Computed values

At the MACE-MPA-0 (machine-learned potential) level, NbNi3Ge2 (space group P63/mmc) shows a formation energy of -0.4 eV atom⁻¹.

At the HISS level, Pb2SeTe (space group P3m1) shows an average volume per atom of 40 A^3/atom.

According to WC, CuNiS2 (space group P63/mmc) has an average volume per atom of 16 A^3/atom.

According to GGA-PBEsol, Ag5Te2Cl (space group C2/m) (remark: doubtful: it relaxed to a cell whose proportions differ from the given one's by over 8%) has a hole effective mass m_h* harmonically averaged over directions of 0.452 m0.